Calculations on CuAu$_2$ in P6$_3$/mmc with DFT (PBEsol) yield a ΔE$_f$ of 0.00 eV atom⁻¹.
With DFT-LDA, we obtain for PbGe7 in Pmm2 a ΔE$_f$ of 0.11 eV atom⁻¹.
Calculations on NiCo in Pm$\bar{3}$m with r2SCAN meta-GGA (remark: doubtful: it includes the strain energy of another functional's geometry) yield a ΔE$_f$ of 0.13 eV atom⁻¹.
Calculations on AsTaO$_4$ in Cmmm with DFT (PBEsol) yield a ΔE$_f$ of -2.02 eV atom⁻¹.
With DFT (PBEsol), we obtain for Pb$_3$NAs in Pnma a ΔE$_f$ of 0.36 eV atom⁻¹.
With LAK, we obtain for ordered Na$_{0.25}$Li$_{1.75}$O in Cm (remark: doubtful: it includes the strain energy of another functional's geometry) a ΔE$_f$ of -1.93 eV atom⁻¹.
Calculations on SnWS$_4$ in Imma with PET-OMat-S (machine-learned potential) yield a ΔE$_f$ of -0.43 eV atom⁻¹.
Calculations on CdFe2O4 in I41/amd with PBE+U yield a ΔE$_f$ of -1.63 eV atom⁻¹. Experimentally, CdFe2O4 (Fd-3m) has a formation enthalpy of -1065 kJ/mol (298 K).
With DFT (PBE), we obtain for Ir$_4$InCuO$_8$ in F$\bar{4}$3m a ΔE$_f$ of -0.52 eV atom⁻¹.
With r2SCAN meta-GGA, we obtain for NbTaO$_5$ in I4mm (remark: doubtful: it includes the strain energy of another functional's geometry) a ΔE$_f$ of -2.76 eV atom⁻¹.
With optB86b-vdW, we obtain for ordered Ta$_{0.5}$Nb$_{0.5}$Si in R$\bar{3}$m (remark: doubtful: it includes the strain energy of another functional's geometry) a ΔE$_f$ of -0.12 eV atom⁻¹.
With DFT-LDA, we obtain for CdAuMg$_2$ in Fm$\bar{3}$m a ΔE$_f$ of -0.39 eV atom⁻¹.
With DFT (PBEsol), we obtain for K5AgSe3 in P-62m a ΔE$_f$ of -0.83 eV atom⁻¹.
Calculations on NiCoPd$_2$O$_4$ in C2/m with DFT (PBEsol) (remark: doubtful: it includes the strain energy of another functional's geometry) yield a ΔE$_f$ of -0.80 eV atom⁻¹.
With SCAN, we obtain for In8P3As5 in Amm2 (remark: doubtful: it includes the strain energy of another functional's geometry) a ΔE$_f$ of -0.34 eV atom⁻¹.
With rev-vdW-DF2, we obtain for iron(II) sulfide in P$\bar{6}$2c a ΔE$_f$ of -0.45 eV atom⁻¹. In the lab, FeS (pyrrhotite-α) shows a formation enthalpy of -100 kJ/mol, or -0.5182 eV/atom (298 K).